Calculated properties

We ran harmonic transition-state theory on rev-vdW-DF2 on the reaction Mo(PhEt)2* + O* → Mo(PhEt)* + cyclo[C(CH2CH3)CHCH(O)CHCHCH]* on Mo(111) (PhEt: ethylbenzene) (remark: this method missed its lab check on barriers; an adsorbate's ring lies on the surface, and has nearly left its metal; the barrier may be far too high, as the path may not begin at the reactant's lowest pose; only an estimate, as no saddle converged) and found that its log10 of the forward rate constant in s⁻¹ (200 °C, per site at unit coverages) is 6.5, its log10 of the forward rate constant in s⁻¹ (300 °C, per site at unit coverages) is 7.6 and its log10 of the forward rate constant in s⁻¹ (400 °C, per site at unit coverages) is 8.3.
We ran PBEsol on ferroelectric Pca21-phase ZrO2 with uncompensated V_O (1.56% of O sites) ((111) film at +2% biaxial strain, Zr32O63 cell, uniform polarization reversal with oxygen crossing the cation planes, through Pbcm) (remark: the same calculation in r2SCAN+rVV10 missed its lab check; real films switch at far lower fields) and found that its intrinsic coercive field from the path's steepest slope (forward) is 14.6 MV/cm and its intrinsic coercive field from the path's steepest slope (backward) is 14.7 MV/cm.
When the gas-phase ion-pair formation e⁻ + Fe(dmbd)(CO)3 → Fe(dmbd)(CO)2⁻ + CO⁺ + e⁻ (dmbd: 2,3-dimethylbutadiene) is calculated with r2SCAN-D4//ωB97X-D3(BJ) (remark: not checked against measurements; the double hybrid and the other functionals disagree), the thermochemical threshold energy at 0 K is 14.20 eV.
We ran HSE06 on C_O near the a-HfO2/a-InGaZnO4 interface (1.0 Å into the amorphous InGaZnO4 from interface 2) (remark: one site in one model; shallow levels aren't counted; includes a wider rearrangement of the stack) and found that its stable charge across the gap of amorphous InGaZnO4 is 6 e.
When tellurium at the arsenic position neighboring an interstitial hydrogen atom in cubic GaAs (in its lowest form at each charge) is calculated with DD-r2SCAN (remark: the pair may not be bound), the lowest principal value of the elastic dipole (positive if it expands the crystal) (charge +2, Fermi level at the valence band top) is 11.4 eV, the middle principal value of the elastic dipole (positive if it expands the crystal) (charge +2, Fermi level at the valence band top) is 12.1 eV and the highest principal value of the elastic dipole (positive if it expands the crystal) (charge +2, Fermi level at the valence band top) is 15.4 eV.
We ran rev-vdW-DF2 on the bond-breaking step RuF5* → RuF4* + F* on aluminum-precovered ruthenium (0001), 13.8 Al nm⁻² (1.02 nm² cell) (remark: this method missed its lab check on clean surfaces' barriers; further bonds break past the saddle) and found that its energy of the transition state relative to the gas-phase reactant is -6.75 eV and its energy of the transition state less that on the clean surface, both relative to the gas is -2.61 eV.
We ran HSE06 on r2SCAN geometries on an O atom (bonded to 3 In; 2.57 Å from the defect) at an O vacancy (charge +2; the missing O was bonded to 1 In and 2 Ga; nearest metals Ga at 1.9 Å, In at 2.0 Å, Ga at 2.2 Å, In at 2.9 Å and Ga at 3.6 Å) in amorphous InGaZnO_x (In/Ga/Zn molar ratio 2/3/1) (remark: such values missed their lab check; a learned potential made the glass; includes a lasting rearrangement of the glass) and found that its quadrupole coupling C_Q of ¹⁷O is 6.94 MHz.
We ran r2SCAN on Zn on Ga's site at the Sb core of the 30° Shockley partial in GaSb (F-43m) (Burgers vector 1/6⟨112⟩, line along ⟨110⟩, glide plane (111), core structure: glide set, with its core atoms paired along the line, one defect per 17.3 Å of line) and found that its distance from Zn to its nearest atom (at the core, charge -1) is 2.64 Å, its Löwdin charge of Zn (at the core, charge -1) is 1.15 e, its distance of its best site from the core's centre (charge -1) is 2.1 Å and its excess Voronoi volume of its best site in the clean core (charge -1) is 7.4 %.
We ran PBEsol ΔSCF on r2SCAN+rVV10 geometries on a C atom (in a molecule with no bond to the surface; bonded to 2 H and 2 C; one of 2 alike) of intact adsorbed trimethyl(pyrrolidino)silane on hydroxylated alpha-phase Al2O3 (0001) with 15.3 × 10¹⁴ bridging OH groups per cm² (coverage 0.73 per nm²) (remark: not checked against measurements) and found that its core-level C 1s binding-energy shift (relative to C bonded to 2 H and 2 C in gaseous SiMe3(NC4H8)) is -0.95 eV.
We ran DD-PBE0 on HSE06 geometries on yttrium at the zirconium position neighboring an oxygen vacancy in monoclinic ZrO2 (P21/c) (charge 0, spin 1/2, on the O site with 3 Zr at a mean 2.09 Å, about C1 symmetry, nucleus: Zr with 6 O at 2.04 to 2.26 Å, with the most spin) (remark: hardly checked against measurements for such a metal; much of the isotropic part may be the PAW potential's error; the isotropic part is numerically unsure by about 3 MHz; the orbital term is left out, and may be large; the isotropic part lacks core polarization) and found that its isotropic ⁹¹Zr hyperfine coupling a is -82.4 MHz.
We ran HSE06 on r2SCAN geometries on an In atom (neighbours O at 2.10, 2.14, 2.15, 2.19 and 2.28 Å; nearest metal Zn at 2.96 Å; 5.27 Å from the defect) at an O vacancy holding one H (charge 0; as H on metal; the missing O was bonded to 3 In and 1 Zn; nearest metals Zn at 1.8 Å, In at 2.2 Å, In at 2.4 Å, In at 2.6 Å and Zn at 3.0 Å) in InGaZnO4 with an amorphous structure (remark: a learned potential made the glass; it may ionize in a larger cell; this form is never the stable one in HSE06) and found that its net s spin on the atom (in its PAW sphere) is 0.003 electrons, its net p spin on the atom (in its PAW sphere) is 0.001 electrons and its net d spin on the atom (in its PAW sphere) is 0.000 electrons.
We ran r2SCAN ΔSCF on germanium at the gallium position neighboring an interstitial hydrogen atom in monoclinic Ga2O3 (charge 0, on the Ga site with 4 O at 1.84 to 1.87 Å, atom: O with 1 Ge at 1.85 Å and 2 Ga at 1.87 to 2.03 Å, 1.9 Å from the defect) (remark: such values missed their lab check) and found that its core-level O 1s binding-energy shift (relative to the same site in the perfect crystal) is 0.22 eV, its core-level O 1s binding-energy shift (relative to the mean over O's sites in the perfect crystal) is 0.34 eV, its initial-state part of the O 1s shift (relative to the same site in the perfect crystal) is 0.35 eV and its final-state (screening) part of the O 1s shift (relative to the same site in the perfect crystal) is -0.13 eV.
We ran r2SCAN on diamond-structure Si (Fd-3m) in which Zn replaces 1.56% of the atoms (N_Zn = 7.7×10²⁰ cm⁻³) (periodic array of neutral dopants, at the undoped r2SCAN lattice, no spin-orbit coupling) (remark: not checked against measurements) and found that its shift of the valence band edge on doping (aligned at the host's cores) is 0.308 eV, its spectral weight kept by the valence band edge is 76 %, its share of the valence band edge on Zn is 9.8 %, its shift of the conduction band edge on doping (aligned at the host's cores) is 0.088 eV, its spectral weight kept by the conduction band edge is 98 % and its share of the conduction band edge on Zn is 1.1 %.
When a 2-atom Pt cluster on hydroxylated monoclinic HfO2(-111), with 2.3 terminal OH and 2.3 bridging OH per nm² (unreacted with the surface) is calculated with PBEsol (remark: the same calculation in r2SCAN+rVV10 missed its lab check; rests on an intact structure that is metastable against reacting with the surface), the energy of the heaped or upright form less the flat-lying form is 0.72 eV.
We ran r2SCAN on an O atom (bonded to 1 Ga and 2 Zn; 3.00 Å from the defect) at an O vacancy holding two H (charge 0; as two H on metals; the missing O was bonded to 2 Ga and 1 Zn; nearest metals Ga at 1.8 Å, Zn at 2.0 Å, Zn at 3.0 Å, Zn at 3.1 Å and Ga at 3.2 Å) in amorphous ternary oxide containing gallium and zinc in a mole ratio of 1 to 1 (remark: such values missed their lab check; a learned potential made the glass; includes a lasting rearrangement of the glass) and found that its quadrupole coupling C_Q of ¹⁷O is 5.51 MHz and its field-gradient asymmetry η is 0.64.
When an O atom (bonded to 1 In and 2 Ga; 3.36 Å from the defect) at interstitial H (charge -1; as a hydroxyl; nearest metals Zn at 2.4 Å, Zn at 2.5 Å, In at 2.7 Å, In at 3.0 Å and Zn at 3.1 Å) in amorphous InGaZnO_x (In/Ga/Zn molar ratio 5/1/3) is calculated with r2SCAN (remark: not checked against measurements; a learned potential made the glass; it may ionize in a larger cell; metals trap two of the electrons, and in HSE06 such forms are almost never as stable as charge +1; without the cell's charged background, about 0.2 eV higher per unit of positive charge; with the core hole its sign may differ), the initial-state O 1s binding-energy shift (relative to its element's mean in the defect-free film) is -0.27 eV and the initial-state O 1s binding-energy shift (relative to the same atom without the defect) is 0.00 eV.
When a 4-atom Al cluster on monolayer 1T-HfS2 (unreacted with the surface) is calculated with rev-vdW-DF2 (remark: the same calculation in r2SCAN+rVV10 missed its lab check; the flat form isn't level), the energy of the heaped or upright form less the flat-lying form is -0.03 eV.
We ran rev-vdW-DF2 on bond cleavage in CH3CH2OH* yielding CH3CHOH* and H* on the (111) facet of Rh after preadsorption of 1.9 C5H4Et per nm² (1.57 nm² cell) (remark: this method missed its lab check on clean surfaces' barriers) and found that its activation barrier from the adsorbed reactant is 0.66 eV and its reverse activation barrier from the separately adsorbed products is 0.74 eV.
We ran HSE06 on r2SCAN geometries on a Zn atom (bonded to 4 O at 1.97 to 2.02 Å) in amorphous InGaZnO_x (In/Ga/Zn molar ratio 2/1/3) (defect-free, quenched sample 5) (remark: such values missed their lab check; a learned potential made the glass; the sign means little, as η is near 1) and found that its quadrupole coupling C_Q of ⁶⁷Zn is 12.0 MHz.
When palladium at the boron position in zincblende BP is calculated with r2SCAN with HSE06 band edges (remark: less sure for a partly filled d or f shell; a charge may not be stable), the transition level above valence band (+2/+1) is 0.15 eV and the transition level below conduction band (+2/+1) is 1.81 eV.
When SiBr2* scission to SiBr* + Br* on Si-terminated ZrSi2 (021) (axis convention c < a < b) is calculated with optB88-vdW//rev-vdW-DF2 (remark: the same calculation in rev-vdW-DF2 missed its lab check), the activation barrier from the adsorbed reactant is 0.19 eV and the energy of the transition state relative to the gas-phase reactant is -2.14 eV.
We ran dielectric-dependent r2SCAN hybrid on r2SCAN geometries on Na on Zn's site at the Zn core of the 30° Shockley partial in ZnTe (F-43m) (Burgers vector 1/6⟨112⟩, line along ⟨110⟩, glide plane (111), core structure: glide set, unreconstructed, one defect per 17.3 Å of line) (remark: the same calculation in r2SCAN missed its lab check in Si; includes the potential of a charged line, which depends on the cell) and found that its binding energy to the dislocation (positive if they attract, charge -1) is 0.93 eV.
We ran r2SCAN on a near-interface V_As in a pseudomorphic Al0.25Ga0.75As/GaAs(001) heterostructure (7.8 Å into the Al0.25Ga0.75As from interface 2, at a site bonded to 1 Al + 3 Ga, Fermi level at the VBM of GaAs, against grey As) (remark: one site in one model; not converged with the cell's size; not checked against measurements) and found that its formation energy (charge -2) is 5.08 eV and its formation energy (charge -3) is 5.91 eV.
When tantalum at the magnesium position in ordered Mg0.5Zn0.5O (Pmc21) (an ordered alloy) is calculated with r2SCAN, the distance from the Ta atom to its nearest neighbour, O (charge +3) is 1.88 Å and the displacement of the Ta atom from the lattice site (charge +3) is 0.07 Å.